First-principles data

Compound	Symmetry	Theory	Reflectivity at 450 nm [%]	Reflectivity at 550 nm [%]	Reflectivity at 633 nm [%]	Reflectivity at 650 nm [%]
HfAuN	R-3m	DFT-r2SCAN	40	58	53	51
Y2IrPdIn4	Amm2	DFT-r2SCAN	47	49	54	54
Al₅PdZr	P4/mmm	DFT-r2SCAN	48	50	52	52
Zr₄N	Pm-3m	DFT-r2SCAN	52	54	55	56
Nb4GaSnC2	P-6m2	DFT-r2SCAN	51	48	46	46
Al₂PtLi₂	R-3m	DFT-r2SCAN	39	60	66	67
HfNb2C3	Immm	DFT-r2SCAN	31	31	39	42
Pt₄La₂GeSi₃	P-4m2	DFT-r2SCAN	42	42	53	53
Ga₅MoSc₂	I4mm	DFT-r2SCAN	53	54	52	52
Sn₄Ga₂Ca₃	C2/m	DFT-r2SCAN	60	54	52	52
In₅ZnMg₆	P2/m	DFT-r2SCAN	83	84	79	77
Pd₃Ca₂P	R-3m	DFT-r2SCAN	52	53	53	56
RhMnHf₂	Fm-3m	DFT-r2SCAN	51	51	54	54
Y5Rh4Ga	P4/mmm	DFT-r2SCAN	40	42	53	55
Ba2IrGaN	P4/mmm	r2SCAN+rVV10	43	44	56	60
MgTaRhIr	I-4m2	DFT-r2SCAN	47	49	51	51
Al₄Au₃CuSr₂	P-4m2	DFT-r2SCAN	66	65	66	66
ZnP	P-1	DFT-r2SCAN	40	37	36	36
Pd₄Sb	Cmmm	DFT-r2SCAN	54	56	57	58
ZrTa2N4	Cmcm	DFT-r2SCAN	21	31	37	38
InAu₄Mg₃	P4/mmm	DFT-r2SCAN	85	86	85	84
Pt₄Pd₅	I4/mmm	DFT-r2SCAN	70	78	80	80
hcp cobalt metal	P6₃/mmc	DFT-r2SCAN	72	67	63	63
GaTi₄MgC₂	P-6m2	DFT-r2SCAN	41	45	46	46